DFT results

Formula	Functional	Remark	Rate per path of descending the step by exchange (25 °C) [s⁻¹]	Rate per path of descending the step by exchange (100 °C) [s⁻¹]	Rate per path of descending the step by exchange (250 °C) [s⁻¹]
lone Al adatom at a step of V(110) whose edge runs along a close-packed row	transition-state theory on RPBE with PBEsol's prefactor	the same calculation in r2SCAN+rVV10 missed its lab check on barriers; the prefactor is assumed, and may be tenfold off	6.1e+09	2.1e+10	8.2e+10